Crystal	Symmetry	Theory	net magnetic moment μ [μ_B/atom]	experiment
Ba2PbMoO6	P2_1/c, #14	r2SCAN+rVV10	0.00	-
Heusler Fe2TiAl	-	r²SCAN	0.24	Fe2TiAl (phase not stated): saturation moment per atom = 0.0275 μB (4.2 K)
Zr2NbSi2	C2/m	r²SCAN	0.00	-
CsNaLu2Te4	Cmcm, #63	r2SCAN+rVV10	0.00	-
OsC3O3Cl2	P31	PBE0	0.00	-
Mg4AlSbTe4	I-4, #82	r2SCAN+rVV10	0.00	-
ZrAl2Sn	I4/mmm, #139	r²SCAN	0.00	-
KCu2PO4	I4/mcm	HSE	0.00	-